[GGA-PBEsol] diffusion of the interstitial O along the coincidence interface of tetragonal MoSi2(110) with N-terminated wurtzite AlN(000-1), commensurate 4:9 interface supercell, rotated 0.1°, AlN strained -2.8%/-3.1% (remark: the same calculation in r2SCAN missed its lab check; an idealized interface): E_seg relative to the same defect in bulk MoSi2 (negative = bound) = -4.11 eV
[RPBE] diffusion of the interstitial C along the coincidence interface of tetragonal MoSi2(110) with Si-terminated 3C-SiC(111), commensurate 4:9 interface supercell, rotated 0.1°, SiC strained -2%/-2.3% (remark: the same calculation in r2SCAN missed its lab check; an idealized interface): E_seg relative to the same defect in bulk MoSi2 (negative = bound) = -4.14 eV
[RPBE] diffusion of the pair of substitutional S and a vacancy on Si sites along the coincidence interface of tetragonal MoSi2(110) with Ta-terminated WC-type TaN(0001), commensurate 4:9 interface supercell, rotated 0.1°, TaN strained 2.8%/2.5% (remark: the same calculation in r2SCAN missed its lab check; an idealized interface): E_seg relative to the same defect in bulk MoSi2 (negative = bound) = -1.94 eV
[GGA-PBEsol] diffusion of the interstitial C along the coincidence interface of tetragonal MoSi2(110) with Ti-terminated TiN(111), commensurate 4:9 interface supercell, rotated 0.1°, TiN strained 0.9%/0.6% (remark: the same calculation in r2SCAN missed its lab check; an idealized interface): E_seg relative to the same defect in bulk MoSi2 (negative = bound) = -3.47 eV
[RPBE] diffusion of the interstitial N along the coincidence interface of tetragonal MoSi2(110) with Ti(0001), matched at 4:9 surface cells, rotated by 0.1°, Ti strained by 2.8% and 2.5% (remark: the same calculation in r2SCAN missed its lab check; an idealized interface; the defect probably lies lower away from the interface): E_seg relative to the same defect in bulk MoSi2 (negative = bound) = -5.08 eV